Within GGA-PBE, Na2VAlO4 (C2/m) (spins alternating (110) planes) is found to have a ρ_calc of 3.810 g/cm3 and an average nearest-neighbour interatomic distance of 2.073 Å.